[r2SCAN meta-GGA] YAgO₂ (space group P6₃/mmc), T = 600 K: κ_lat = 7.8 W/(m·K), isotopically pure lattice thermal conductivity = 7.8 W/(m·K), phonon thermal conductivity κ_ph in grains of size 100 nm = 5.4 W/(m·K), lattice heat diffusivity = 3.2 mm²/s, C_V = 2.39 MJ/(m³ K), anharmonic phonon linewidth as a percentage of phonon frequency (weighted by heat capacity) = 3.9
[r2SCAN meta-GGA] Sb₂O₅ (space group C2/c), T = 300 K: upper cut-off frequency enclosing 50% of the integrated spectral thermal conductivity κ(ω) for 100 nm grains = 100 cm⁻¹, upper cut-off frequency enclosing 90% of the integrated spectral thermal conductivity κ(ω) for 100 nm grains = 228 cm⁻¹
[r2SCAN meta-GGA] rock-salt GaN (space group Fm-3m), at 300 K: upper cut-off frequency enclosing 50% of the integrated spectral thermal conductivity κ(ω) for 100 nm grains = 177 cm⁻¹, upper cut-off frequency enclosing 90% of the integrated spectral thermal conductivity κ(ω) for 100 nm grains = 387 cm⁻¹
[r²SCAN+rVV10] TlNdTe₂ (space group R-3m): vibrational free energy at 50 K = 13 meV atom⁻¹, vibrational free energy at 100 K = 3 meV atom⁻¹, vibrational free energy at 200 K = -33 meV atom⁻¹, vibrational free energy at 298 K = -80 meV atom⁻¹, vibrational free energy at 600 K = -271 meV atom⁻¹, vibrational free energy at 1000 K = -583 meV atom⁻¹